Simulation summary

r2SCAN meta-GGA run on Ni2AuAl (space group Pmmn) finished: quadrupole coupling size (Al) = 1.04 MHz, highest NQR line (Al) = 0.308 MHz
r2SCAN meta-GGA run on La2Rh4ZnSn3 (space group P-4m2) finished: bulk modulus = 118 GPa
r2SCAN meta-GGA run on Ca2Ru2B2C (space group C2/m) finished: resistivity times mean free path along worst axis = 47.5 ×10⁻¹⁶ Ω m²
r2SCAN meta-GGA run on W2FeB2 (space group Immm) finished: permittivity at 633 nm (ε1) = 1.4, permittivity at 633 nm (ε2) = 28
r2SCAN meta-GGA run on MgZn6Ga6 (space group P6/mmm) finished: interband ε2 (3 eV) = 8.7, interband ε2 (5 eV) = 1.6
r2SCAN meta-GGA run on BiInO3 (space group Pnma) finished: quadrupole coupling size (In) = 51.2 MHz, highest NQR line (In) = 8.08 MHz
HSE06 hybrid DFT run on CsAlF4 (space group I4/mcm) finished: calculated least direct gap = 9.38 eV, calculated band gap with spin-orbit coupling = 9.36 eV
r2SCAN meta-GGA run on TiRuIrAl (space group F-43m) finished: distance to the next valence band = 0.00 eV
r2SCAN+rVV10 run on ThH2I2 (space group R-3m) finished: distance to the next valence band = 0.00 eV
r2SCAN+rVV10 run on C2H12N2O7P2 (space group P-1) finished: energy above hull = 47 meV/atom, cohesive energy = 4.28 eV/atom, density = 1.84 g/cm³
r2SCAN meta-GGA run on La2TiVN5 (space group Cmc21) finished: nearest neighbours (V–N) = 1.74 Å, nearest neighbours (Ti–N) = 1.84 Å, nearest neighbours (La–N) = 2.50 Å
r2SCAN+rVV10 run on CuS2F (space group C222_1) (remark: metallic, and in good metals electrons carry most of the heat) finished: bulk over shear modulus = 2.06, longitudinal sound speed = 4.56 km/s, transverse sound speed = 2.47 km/s, mean sound speed = 2.76 km/s, Debye temperature = 328 K, minimum lattice thermal conductivity = 0.84 W/(m K)
r2SCAN+rVV10 run on C5H5BrCuN3O2 (space group P2_1/c) finished: field gradient Vzz (Cu) = -5.68 ×10²¹ V/m², field gradient's asymmetry (Cu) = 0.47, quadrupole coupling size (Cu) = 30.2 MHz, highest NQR line (Cu) = 15.7 MHz, field gradient Vzz (Br) = 16.8 ×10²¹ V/m², field gradient's asymmetry (Br) = 0.73
r2SCAN meta-GGA run on Sr2IrPd3As4 (space group P-4m2) finished: magnetisation = 0.013 T, spin polarisation at Fermi level = 5 %
r2SCAN shifted to the HSE06 gap run on kesterite-type Cu2ZnGeSe4 finished: calculated onset above band gap = 0.07 eV, onset of direct absorption at 10 per μm = 1.89 eV, direct absorption at 589 nm = 21 per μm, efficiency of an ideal solar cell 0.5 μm thick by direct absorption = 30.5 %
r2SCAN meta-GGA run on WMo3 (space group P4/mmm) finished: electrons per atom (filled shells, W 5d) = 4.8, band centre from the Fermi level (filled shells, W 5d) = -3.10 eV, electrons per atom (filled shells, Mo 4d) = 5.2, band centre from the Fermi level (filled shells, Mo 4d) = -3.00 eV
r2SCAN meta-GGA run on BaPdAuGa2 (space group P4/nmm) finished: field gradient Vzz (Pd) = 9.17 ×10²¹ V/m², field gradient's asymmetry (Pd) = 0.00, quadrupole coupling size (Pd) = 146 MHz, highest NQR line (Pd) = 43.9 MHz
r2SCAN meta-GGA run on Sc3Ag2Ga3 (space group Cmcm) finished: unscreened plasma energy of free electrons = 3.10 eV, least unscreened plasma energy over polarisations = 3.02 eV, lowest plasmon = 13.12 eV, plasmonic quality −ε1/ε2 at 633 nm = 0.15, sunlight absorbed by an opaque piece = 44 %, daylight through a 10 nm film = 32 %
r2SCAN+rVV10 run on SrAsSe2F (space group P4/nmm) finished: hole mass (in the ab plane) = 0.065 m_e, hole mass (along c) = 36 m_e
r2SCAN+rVV10 run on K3NaZr2Te6 (space group C2/m) finished: calculated band gap = 1.14 eV
r2SCAN meta-GGA run on LaRhCu2 (space group Pmmn) finished: colour CIELAB (L*) = 77, colour CIELAB (a*) = 1, colour CIELAB (b*) = 1, colour CIELAB (C*) = 1
r2SCAN meta-GGA run on Co7Se8 (space group P3_121) finished: nearest neighbours (Co–Se) = 2.39 Å
r2SCAN meta-GGA run on MnPdPtO6 (space group P-31c) finished: electron effective mass = 1.00 electron masses
r2SCAN+rVV10 run on C24H24N4O4Si (space group P-1) finished: bulk modulus = 13 GPa